Computed values

r2SCAN run on potassium aluminum sulfide KAlS2 (No. 15) finished: volume = 26.7 Å³/atom
TM run on α-GeTe (No. 160), Mg substitutional on Ge (Mg_Ge), 1 in 16 finished: calculated widest gap near the Fermi level = 0.618 eV, calculated gap between filled and empty levels = 0.618 eV [experiment: undoped GeTe (R3m): optical gap = 0.8 eV (crystalline, approximate absorption edge, probably Burstein-shifted above the true gap)]
PBEsol run on intermetallic BaAg2Al2 (No. 129), (100) slab, 9.2 Å film finished: work function = 3.38 eV
r2SCAN run on K2NiF4-type Ca2SiO4 (I4/mmm), Mo substituting for Si, 1 in 5 finished: net spin moment of the cell = 2 μB, largest spin moment on one atom = 1.167 μB
PBEsol run on Rb2SiAs2 (No. 72), neutral missing Si atom (v_Si), 30-atom cell, from the pure elements finished: formation energy = 2.83 eV
LDA run on Mg2CdZnO4 (Pm), Ag substituting for Cd (site 1 of 2), 1 in 4 (remark: doubtful: it includes the strain energy of another functional's geometry) finished: substitution energy = 3.01 eV
PBEsol run on intermetallic AuAg14Zn (No. 38), neutral Au-on-Ag antisite defect (Au_Ag) (site 6 of 7), 32-atom cell, from the pure elements finished: formation energy = -0.16 eV
BEEF-vdW run on zirconium germanide Zr5Ge3 (No. 193) finished: density of states within about 0.4 eV of the Fermi level = 0.561 states/eV per atom